Crystal  Symmetry  System  Method  Electronic density of states near the Fermi level (within about 0.2 eV) [states/eV per atom]
Ti3AuC  Pm-3m  on the lattice of Ti3TlC  DFT-LDA  0.565